DFT results

InGaZnO4 in the amorphous phase, O atom (bonded to 1 In, 1 Ga and 1 Zn; 3.03 Å from the defect) at an O vacancy holding two H (charge 0; as two H on metals; the missing O was bonded to 2 Ga and 1 Zn; nearest metals Ga at 1.7 Å, Ga at 1.9 Å, Zn at 2.0 Å, Zn at 3.8 Å and In at 3.9 Å) | r²SCAN (remark: such values missed their lab check; a learned potential made the glass) | quadrupole coupling C_Q of ¹⁷O 4.66 MHz | field-gradient asymmetry η 0.63